Computed values

* WMoS3Te, two-dimensional crystal: DFT-r2SCAN (remark: doubtful) electron affinity 4.61 eV
* SnSe, two-dimensional crystal, biaxial strain ε∥ = +1.5%: DFT-PBEsol electron affinity 3.59 eV
* WMoO6, two-dimensional crystal: DFT-PBEsol (remark: doubtful) electron affinity 7.69 eV
* SnS2, sheet: DFT-r2SCAN electron affinity 5.15 eV
* Pt3S2Te2Se2, two-dimensional crystal, biaxial strain ε∥ = +1%: DFT-PBEsol electron affinity 4.36 eV
* Sn2SeTe, two-dimensional crystal, biaxial strain ε∥ = +2.4%: MS2 electron affinity 3.68 eV
* W2S2SeTe, sheet: r²SCAN+rVV10 (remark: doubtful) electron affinity 4.13 eV
* InGa2TeSe2, sheet, +2% uniaxial strain in its plane, at right angles to a shortest lattice vector: HSE06@PBE (remark: doubtful) electron affinity 3.85 eV
* WMoS3Se, two-dimensional crystal, uniaxial ΔL/L0 = -2% along the in-plane direction orthogonal to a shortest lattice vector: revTPSS (remark: doubtful) electron affinity 4.12 eV
* ScSbSe3, two-dimensional crystal, biaxial strain ε∥ = +0.8%: DFT-PBEsol (remark: doubtful) electron affinity 5.16 eV
* As2Se3, sheet, +2.4% biaxial strain in its plane: DFT-PBEsol electron affinity 4.76 eV
* C3NH5I, two-dimensional crystal, cell parameters taken from C3NH5Br: DFT-PBEsol electron affinity 2.84 eV